Simulation summary

crystal  symmetry  case  method  remark  result  observed
Pb2CPNIBr  Pm  -  MACE-MPA-0 (machine-learned potential)  -  bulk modulus 16 GPa  -
LaP  Pm3̄m  -  PBEsol+D3  -  density of states within about 0.2 eV of the Fermi level 0.461 states/eV per atom  -
LuAg₅  C2/m  -  SevenNet-0 (machine-learned potential)  -  shear modulus (Hill average) 18.65 GPa; Young's modulus (Hill average) 51.79 GPa; Poisson's ratio (Hill average) 0.388; longitudinal speed of sound in a polycrystal 3.160 km/s; transverse speed of sound in a polycrystal 1.350 km/s; elastic Debye temperature 169.3 K  -
MgAlInSnO6  R3  -  r2SCAN meta-GGA  doubtful  hole mass (harmonic mean over directions) 1.748 m_e  -
MnZn  P4/mmm  -  MS-PBEl  -  density of states within about 0.2 eV of the Fermi level 0.636 states/eV per atom; mean Fermi velocity 4.329 10⁵ m/s; spin polarisation near the Fermi level -59.71 %; largest spin moment on one atom 3.339 μB  Mn0.50Zn0.50 (alloy, β1, CsCl type, Pm-3m): ordered moment = 3.4 μB (for Mn, canted, total Mn moment, neutron diffraction)
C₆H₁₄N₄O₄Te₂  P1̄  under 0.5 GPa pressure  DD-RSH-CAM  -  computed smallest direct gap 4.167 eV  -
GeSnS2Se2  Cm  -  HSE06+D3(BJ)  -  computed smallest direct gap 1.292 eV  -
BaMg₂Cd₃  P4/mmm  -  r2SCAN+rVV10  -  density of states within about 0.2 eV of the Fermi level 0.432 states/eV per atom  -